Simulation summary

With DFT-r2SCAN, we obtain for Fe₂LiRb₂S₄ in C2/m, monoclinic a volume of 24 Å³ per atom. With r²SCAN+rVV10, we obtain for K₅As₂O₄N₉ in P1, triclinic a volume of 18 Å³ per atom. With DFT-PBE, we obtain for FeVLiSi in F4̄3m, cubic a volume of 11 Å³ per atom. Calculations on Mo₂Fe₂O₉ in R3̄, rhombohedral with r²SCAN+U yield a volume of 21 Å³ per atom.